Calculated properties

We ran r2SCAN+rVV10 on orthorhombic TiGe₂(010)/orthorhombic Ca₂Ge(100) and found that its shortest interatomic distance across the interface is 2.53 Å and its interfacial dipole is 2.59 eV.

When bilayer LaOBr is calculated with r2SCAN+rVV10 (remark: this method failed a lab check: normal stiffness), the normal stiffness per unit area is 56.0 GPa/nm.